Computed values

With r²SCAN, we obtain for InMg [I4_1/a] a calculated density of 4.81 g/cm^3, an energy above the lowest-energy combination of other phases of 41 meV/atom, an energy of cohesion of 2.15 eV atom⁻¹ and a total density of states (TDOS) at EF of 0.33 per eV per atom.
With r2SCAN+rVV10, we obtain for Ga4Ge2As4H5BrCl4 [P3m1] a calculated density of 3.64 g/cm^3, an energy above the lowest-energy combination of other phases of 48 meV/atom and an energy of cohesion of 3.03 eV atom⁻¹.
Calculations on F5Hg2Te [Cm] with r2SCAN+rVV10 yield a calculated density of 6.86 g/cm^3, an energy above the lowest-energy combination of other phases of 20 meV/atom, an energy of cohesion of 2.78 eV atom⁻¹ and a total density of states (TDOS) at EF of 0.02 per eV per atom.
With r2SCANh, we obtain for Cr3Cu6Mo4O24Rh [R-3] a calculated density of 5.95 g/cm^3 and an energy above the lowest-energy combination of other phases of 34 meV/atom.
With r²SCAN, we obtain for baddeleyite-type NNbO a calculated density of 6.35 g/cm^3, an energy above the lowest-energy combination of other phases of -68 meV/atom and an energy of cohesion of 6.68 eV atom⁻¹.
With vdW-DF-cx, we obtain for Cu2PaTe3 [Cmcm] a calculated density of 8.32 g/cm^3, an energy above the lowest-energy combination of other phases of 111 meV/atom and a total density of states (TDOS) at EF of 0.57 per eV per atom.
Calculations on La7Mo7O30 [P-1] with r2SCAN+U yield a calculated density of 6.10 g/cm^3 and an energy above the lowest-energy combination of other phases of 2 meV/atom.
With r²SCAN, we obtain for F8NOSb [P1] a calculated density of 3.37 g/cm^3, an energy above the lowest-energy combination of other phases of 7 meV/atom and an energy of cohesion of 3.15 eV atom⁻¹.
With r2SCAN+U, we obtain for PrVO4 [I41/amd] a calculated density of 4.77 g/cm^3 and an energy above the lowest-energy combination of other phases of -246 meV/atom. In the lab, PrVO4 (I41/amd) shows a density of 4820 kg/m³.
With r2SCAN+rVV10, we obtain for Cr3FeO12Tb4 [P-1] a calculated density of 7.87 g/cm^3 and an energy above the lowest-energy combination of other phases of 3 meV/atom.
Calculations on Al3BS6 [P6_3] with r²SCAN yield a calculated density of 2.05 g/cm^3 and an energy of cohesion of 4.49 eV atom⁻¹.
Calculations on O9Si3V2 [P321] with r2SCAN+U yield a calculated density of 2.93 g/cm^3 and an energy above the lowest-energy combination of other phases of 31 meV/atom.
Calculations on CaGe5P6Se18 [P1] with r2SCAN+rVV10 yield a calculated density of 4.44 g/cm^3, an energy above the lowest-energy combination of other phases of 46 meV/atom and an energy of cohesion of 3.39 eV atom⁻¹.
With r²SCAN, we obtain for Si2TiV4W [P-4m2] a calculated density of 7.52 g/cm^3, an energy of cohesion of 5.51 eV atom⁻¹ and a total density of states (TDOS) at EF of 1.259 per eV per atom.
Calculations on C4CdN8Zn3 [C2] with r2SCAN+rVV10 yield a calculated density of 3.58 g/cm^3, an energy above the lowest-energy combination of other phases of 28 meV/atom and an energy of cohesion of 4.82 eV atom⁻¹.
Calculations on BiO9V3 [C2/c] with r2SCAN+rVV10 yield a calculated density of 3.56 g/cm^3, an energy above the lowest-energy combination of other phases of 61 meV/atom and an energy of cohesion of 5.57 eV atom⁻¹.